R-3c α-Ga2O3 with 1.56% Ta_Ga (Ta concentration 6.5×10²⁰ cm⁻³) (periodic neutral dopants, r2SCAN lattice of the undoped material, dopant site symmetry 1, SOC not included) was studied in TASK on r2SCAN geometries (remark: not checked against measurements; another form is close in energy, and other methods may prefer it; dopant states pin the Fermi level, so the carrier count is an estimate), where its Ta d-band center (majority spin, in the conduction band) relative to the valence band maximum equals 5.45 eV, its bottom edge of the Ta d level (majority spin) in the CB relative to the VBM equals 5.37 eV, its E_top − E_VBM of the majority-spin Ta d resonance in the conduction band equals 5.50 eV, its percent occupancy of the majority-spin Ta d resonant level in the conduction band equals 0.0 % and its PDOS weight on Ta of the majority-spin Ta-d conduction-band level equals 77 %. Mg-Ge co-doped h-BN-like GaN (4.17% Mg, 4.17% Ge of cation sites), constrained to be planar (0 GPa, Ga44Mg2Ge2N48 quasirandom supercell, single configuration) was studied in r2SCAN+rVV10 (remark: not checked against measurements), where its cell parameter a equals 3.310 Å and its c equals 4.675 Å. Interstitial manganese in zinc-blende Si0.5Ge0.5 (an ordered alloy, charge 0, spin 3/2, about C3v symmetry, nucleus: Si with 4 Ge at 2.39 to 2.48 Å and 1 Mn at 2.45 Å, 2.45 Å from the atom with the most spin, mean of 3 alike) was studied in HSE06 hybrid DFT (remark: the ground state is unsure), where its spin density integrated over the atom's Voronoi cell equals -0.004 electrons, its s-orbital spin population in the atom's PAW sphere equals -0.009 electrons, its net p-electron spin within the atom's projector augmented-wave sphere equals 0.003 electrons and its d-projected spin magnetization within the atom's PAW sphere equals -0.003 electrons. Within r2SCAN on PBEsol geometries, randomly placed Sn atoms on Si sites in NiSi (Pnma) (c = 12.0/100 per lattice site, or 24% relative to Si sites only) is found to have a rough proportion of the projected density of states (PDOS) at the Fermi energy due to nickel of 77 %, a rough proportion of the projected density of states (PDOS) at the Fermi energy due to silicon of 14 % and a rough proportion of the projected density of states (PDOS) at the Fermi energy due to tin of 9 %. A surface O atom (bonded to Si, and to C of the adsorbate; 1.7 Å below the adsorbate-free surface's top heavy atom) beside reacted CF2 (inserted into a surface Si-O bond) on a-SiO2 with F coverage of 4.1 nm⁻² (at a coverage of 0.69/nm²) was studied in HSE06 ΔSCF on r2SCAN+rVV10 geometries (remark: its lab check passed, but had no case like this; one small patch, and a learned potential made the glass; the surface is metastable, as it has a lower form; other products may be lower), where its binding energy Eb of the oxygen 1s level with respect to the vacuum level of the surface without adsorbates (calibrated to one measured line) equals 539.34 eV and its O 1s core-level shift with respect to the substrate line equals 0.54 eV. An O atom (bonded to 1 H at 0.98 Å, 1 Ga at 1.97 Å, 1 Zn at 2.02 Å and 1 In at 2.42 Å; bonded to the added H; 1.6 Å into the amorphous In3GaZn2O8 from the interface) at an In vacancy with added H (charge +1; spin moment 1 μB; 1.6 Å into the amorphous In3GaZn2O8 from the interface) in a stack of bilayer of a-Al2O3 on top of a-In3GaZn2O8 was studied in HSE06 hybrid DFT (remark: one small model of the interface; the passivant doesn't stay bonded at the defect), where its ground-state IAO charge of O equals -0.83 e. Within LAK on r2SCAN geometries, an O atom (bonded to 3 In; 1.81 Å from the defect) at interstitial H (charge -1; as a hydroxyl; nearest metals In at 2.6 Å, In at 2.7 Å, In at 2.7 Å, In at 2.8 Å and In at 2.9 Å) in a-InGaZnO (In:Ga:Zn = 2:3:1) (remark: such values missed their lab check; a learned potential made the glass; it may ionize in a larger cell; metals trap two of the electrons, and in HSE06 such forms are almost never as stable as charge +1; includes a lasting rearrangement of the glass) is found to have a NQCC C_Q for ¹⁷O of 3.47 MHz. a single Mn adatom at an A step (with a square microfacet) of Zn(0001) was studied in transition-state theory on RPBE with r2SCAN+rVV10's prefactor (remark: the same calculation in r2SCAN+rVV10 missed its lab check on barriers; the adatom is metastable, as it's lower once it enters or rearranges the surface; only a scale, as the barrier is under 3 kT), where its single-path hop rate of a step-attached adatom along the step foot at 25 °C equals 5.7e+11 s⁻¹, its single-path hop rate of a step-attached adatom along the step foot at 100 °C equals 7.8e+11 s⁻¹, its single-path hop rate of a step-attached adatom along the step foot at 250 °C equals 1.1e+12 s⁻¹ and its single-path hop rate of a step-attached adatom along the step foot at 400 °C equals 1.3e+12 s⁻¹. a bilayer of H-MoSeTe (Te-Mo-Se from the bottom) on H-MoSeTe (Se-Mo-Te from the bottom) in AbA BaB stacking (stacking order: bottom → top, anions: uppercase) was studied in rev-vdW-DF2 (remark: not checked against measurements), where its Ev vs. top-surface vacuum level equals -5.650 eV and its conduction band edge Ec relative to the vacuum level on the upper side equals -4.590 eV. Interstitial Pd in TiAlN2 (I41/amd) (an ordered alloy) was studied in r2SCAN meta-GGA, where its partial charge on palladium from Bader analysis equals -0.54 e, its magnetic moment on the Pd atom equals 0 Bohr magnetons, its defect relaxation volume equals 26.3 Å³, its minimum Pd-N distance equals 1.95 Å, its minimum Pd-Al distance equals 2.16 Å and its minimum Pd-Ti distance equals 2.39 Å. Ti on Ga's site at the threading edge (a-type) dislocation in GaN (P63mc) (Burgers vector 1/3⟨11-20⟩, line along [0001], glide plane (1-100), core structure: 8 ring, one defect per 10.4 Å of line) was studied in r2SCAN meta-GGA, where its distance between titanium and its closest atom in the bulk, charge +1 equals 1.93 Å and its Löwdin atomic charge on Ti in the bulk (q = +1) equals 1.34 e. Within DD-r2SCAN, beryllium replacing gallium neighboring zinc replacing gallium in β-Ga2O3 (most stable configuration of each charge state) (remark: the supercell may bias an open shell's anisotropy; not checked against measurements) is found to have a sensitivity of the defect formation energy to biaxial tensile strain in the (001) plane, charge state -1, electron chemical potential at the VBM of 53 meV/% and a dE_f/dε (uniaxial stress ∥ [100], tensile ε > 0, q = -1, EF = E_VBM) of 1 meV/%. Within r2SCAN meta-GGA, an O atom (bonded to 3 In and 1 Zn; 3.07 Å from the defect) at an O vacancy (charge +2; the missing O was bonded to 2 In and 1 Zn; nearest metals In at 2.2 Å, In at 2.3 Å, Zn at 2.5 Å, Zn at 2.9 Å and Ga at 3.5 Å) in a-InGaZnO (In:Ga:Zn = 2:1:2) (remark: such values missed their lab check; a learned potential made the glass) is found to have a NQCC C_Q for ¹⁷O of -1.10 MHz and an EFG asymmetry parameter η of 0.33. Within r2SCAN+rVV10//rev-vdW-DF2, the reaction AlClI* → AlI* + Cl* on Al-terminated NiAl(100) (remark: this method puts whole depositions too far uphill) is found to have a reaction energy at infinite separation of the adsorbed species of -0.58 eV. Within optB86b-vdW on r2SCAN geometries, gold replacing nitrogen in VN (P-6m2) (remark: not checked against measurements) is found to have an Au impurity formation energy, referenced to bulk Au and N2 of 11.61 eV. B on Al's site next to C on N's site in wurtzite AlN (P63mc) (charge +2, Cs symmetry, atom: the defect's C, with 1 B, 1 N and 2 Al as neighbours) was studied in r2SCAN meta-GGA, where its highest single-atom vibrational wavenumber with all other atoms frozen equals 876 cm^-1, its second-highest vibrational wavenumber from the single-atom partial Hessian (all other atoms frozen) equals 527 cm^-1 and its Einstein wavenumber along the softest principal axis (all other atoms fixed) equals 437 cm^-1. Ni(301) surface (Fm-3m) (off-cut from (100), not reconstructed) was studied in RPBE on rescaled PBEsol geometries (remark: not checked against measurements), where its surface energy σ equals 2.11 J/m2. As measured, Ni (Fm-3m) has a mean surface energy of 1.73 J/m². Within LAK on r2SCAN geometries, an In atom (bonded to 6 O; 3.75 Å from the defect) at an O vacancy (charge 0; the missing O was bonded to 4 In; nearest metals In at 1.7 Å, In at 2.0 Å, In at 2.5 Å, In at 2.9 Å and Zn at 3.7 Å) in a-InGaZnO (In:Ga:Zn = 10:1:1) (remark: such values missed their lab check, which had only other elements; a learned potential made the glass) is found to have an indium-115 quadrupolar coupling C_Q of 245 MHz. Within LC-ωPBE-D3(BJ)/SMD//B3LYP-D4, the reaction of the silicon oxynitride model cluster Si(OH)3-OSi(NH2)3 with aqueous HF2⁻ to break the Si–O bond (with 3 extra explicit water molecules and 1 M etchant, via an associative route) (remark: this method missed its lab check) is found to have a Gibbs free energy barrier at 25 °C (largest rise from the reactants or any preceding minimum) of 47.4 kJ/mol and a log10(k_Eyring/s⁻¹) per bond at 25 °C with 1 mol/L etchant of 4.5. Within HISS, silicon replacing hafnium neighboring silicon replacing hafnium in monoclinic HfO2 (net magnetization 1 μB (q = +1), 0 μB (q = 0)) (remark: such values missed their lab check) is found to have a photon energy of vertical emission on electron capture at charge +1, if radiative of 3.20 eV. Ca on Al's site next to Cl on O's site in alpha-Al2O3 (R-3c) (in its lowest form at each charge) was studied in HSE06 hybrid DFT (remark: the supercell may bias an open shell's anisotropy; not checked against measurements), where its (+1/0) charge transition level above the VBM at -1.5% hydrostatic volume change equals 0.832 eV, its (+1/0) charge transition level above the VBM at +1.5% hydrostatic volume change equals 0.856 eV, its CTL (+1/0) referenced to the valence band edge, -2% in-plane biaxial strain on (001) equals 0.876 eV, its CTL (+1/0) referenced to the valence band edge, +2% in-plane biaxial strain on (001) equals 0.616 eV, its (+1/0) charge transition level above the VBM at -1% strain under uniaxial stress along [100], most favorable defect orientation equals 0.872 eV and its (+1/0) charge transition level above the VBM at +1% strain under uniaxial stress along [100], most favorable defect orientation equals 0.824 eV. polar o-Hf0.5Zr0.5O2 co-doped on the cation sublattice with Y (9.38%) and V (9.38%) (zero stress, single Hf13Zr13Y3V3O64 SQS, single domain, axis 1 ∥ long axis, axis 3 ∥ P (fluorite reference)) was studied in r2SCAN+rVV10 (remark: not checked against measurements; the polar phase is strongly distorted; functionals disagree widely), where its effective piezoelectric coefficient d33,f of a clamped film along c equals -20.70 pm/V. An O atom (bonded to 1 In and 2 Ga; 3.01 Å from the defect) at an O vacancy holding one H (charge +1; as H on metal; the missing O was bonded to 4 Ga; nearest metals Ga at 1.9 Å, Ga at 2.1 Å, Ga at 2.5 Å, Ga at 2.7 Å and Ga at 3.0 Å) in In-Ga-O in the amorphous phase (In:Ga at. ratio 1:5) was studied in LAK on r2SCAN geometries (remark: such values missed their lab check; a learned potential made the glass; the structure isn't a minimum in HSE06; includes a lasting rearrangement of the glass), where its NQCC C_Q for ¹⁷O equals 5.08 MHz. a two-Si-coordinated N dangling bond with extra H near the interface of Si3N4 and the polar faces of GaN (1.8 Å into amorphous Si3N4 from interface 2 (N face, (000-1), of GaN)) was studied in HSE06 hybrid DFT (remark: one site in one model; a lower structure may be missing; not checked against measurements), where its binding energy of H relative to an interstitial H 1.8 Å into the amorphous Si3N4, EF at the GaN midgap (positive = bound) equals 0.36 eV and its Eb (>0 bound) vs. interstitial H at 1.8 Å in a-Si3N4, EF = E_CBM(GaN) equals 0.36 eV. Within HSE06 hybrid DFT, N on O's site next to interstitial H in cubic Y2O3 (Ia-3) (charge -1, spin 1/2, about C1 symmetry, nucleus: Y with 6 O at 2.24 to 2.39 Å, 3.78 Å from the atom with the most spin) (remark: this charge is never the stable one) is found to have a spin density integrated over the atom's Voronoi cell of 0.142 electrons, a s-orbital spin population in the atom's PAW sphere of 0.006 electrons, a net p-electron spin within the atom's projector augmented-wave sphere of 0.021 electrons, a d-projected spin magnetization within the atom's PAW sphere of 0.067 electrons and a Nf↑ − Nf↓ in the atom's PAW sphere of 0.004 electrons. SiMe3Cl adsorbed on fluorinated wurtzite ZnO(0001), with 5.6 bridging F per nm² (coverage 0.92 per nm², reacted: split into SiC3H9F (with F from the surface, unbound) and Cl (on Zn), 1 Si-Cl bond opened) was studied in rev-vdW-DF2//r2SCAN+rVV10 (remark: not checked against measurements; the slab has an unscreened polarization field; other products may be lower), where its ΔE_ads, reactive, from the gas phase (exothermic < 0) equals -1.74 eV. Within r2SCAN ΔSCF, an O atom (neighbours In at 2.07 Å (which has 5 O), In at 2.10 Å (5 O), In at 2.12 Å (6 O), Zn at 2.19 Å (4 O)) in In-Zn-O in the amorphous phase (In:Zn at. ratio 5:1) (no defects, quench #4) (remark: not checked against measurements; a learned potential made the glass) is found to have an O 1s core-level shift (CLS) from the mean O binding energy in the pristine film of 0.41 eV. oxygen loss from adsorbed MoOI2 (MoOI2* → MoI2* + O*) on the Mo/Si-terminated (110) slab of tetragonal MoSi2 was studied in harmonic transition-state theory on r2SCAN+rVV10//rev-vdW-DF2 (remark: the same calculation in rev-vdW-DF2 missed its lab check on barriers), where its log10 of the forward rate coefficient in s⁻¹ at 200 °C equals 1.9, its log10 of the forward rate coefficient in s⁻¹ at 300 °C equals 3.9, its log10 of the forward rate coefficient in s⁻¹ at 400 °C equals 5.3 and its log10 of the reverse rate constant in s⁻¹ at 300 °C, per site at unit coverages equals 7.0. interstitial H in amorphous In-Sn-Zn oxide (In:Sn:Zn = 4:1:1) (charge -1, with H bonded to Sn at 1.70 Å, and 2.30 Å from the nearest O) was studied in r2SCAN meta-GGA (remark: a learned potential made the glass; this method's wavenumbers just missed their lab check), where its harmonic ν_max of H equals 1951 cm^-1 and its net atomic charge of H from Bader analysis equals -0.33 e. Within ωB97M-V/C-PCM//B3LYP-D4 with no outer waters, the reaction [Fe(H2O)6]³⁺ + C6H15NO3 ⇌ [Fe(C6H15NO3)(H2O)5]³⁺ + H2O in aqueous solution (ligand, in any protonation state: triethanolamine) (remark: the same calculation in ωB97M-V/SMD missed its lab check) is found to have a log10 K_assoc at T = 25 °C of 23.3. Within r2SCAN+rVV10//rev-vdW-DF2, cod release from surface-bound PtO(cod) on Pt(111), with both fragments remaining adsorbed (cod: 1,5-cyclooctadiene) (remark: this method puts whole depositions too far uphill) is found to have a reaction energy at infinite separation of the adsorbed species of 0.58 eV. a single arsenic vacancy near the interface of fully strained In0.5Al0.5As on (001)-oriented In0.5Ga0.5As (depth in In0.5Ga0.5As = 6.6 Å relative to interface 1, first-shell neighbours 2×Ga, 2×In) was studied in TASK (remark: one site in one model; one charge is only metastable; not converged with the cell's size; the same calculation in HSE06 missed its lab check), where its Et − Ev (-1/-2), In0.5Ga0.5As equals 1.12 eV.